Calculated properties

Compound  Symmetry  Functional  Net moment [μB per atom]
FeCdTe2  Pmc2_1  r2SCAN+rVV10  0.00
Rb3BO3  R-3c  PBE  0.00
LiMgH3F6  R-3m  PBE  0.00
Na4TeO5  P-1  PBE  0.00
Ga2HfO4  P2/m  r²SCAN  0.00
Al2BeTe4  I-4  r2SCAN+rVV10  0.00
AlNb4C3  P6_3/mmc  r²SCAN  0.00
Fe4CaSb12  Im-3  r²SCAN  0.00
SiB4CP4  R3m  PBE  0.00
K2MnB2O6  R-3m  r2SCAN+rVV10  0.00
TaHfLuO6  P2/c  r²SCAN  0.00
Ga4Ni3Li5  P-3m1  r²SCAN  0.00